DFT results

[TASK] oxygen interstitial near the heterointerface of an amorphous HfO₂ film on amorphous In₃GaZn₂O₈, 0.8 Å into the amorphous HfO2 from interface 2, bonded to 3 Hf + 1 Zn at charge 0, bonded to 3 Hf + 1 Zn at charge -2 (remark: one site in one model; a metastable level in HSE06; the same calculation in HSE06 missed its lab check): transition level above valence band of amorphous In3GaZn2O8 (0/-1) = 1.06 eV, transition level above valence band of amorphous In3GaZn2O8 (-1/-2) = 0.83 eV